{"formula": "Ba4Cl5F3", "sg": "P-43m, no. 215", "xc": "DFT-PBEsol", "electron effective mass m* [m_e]": 0.46}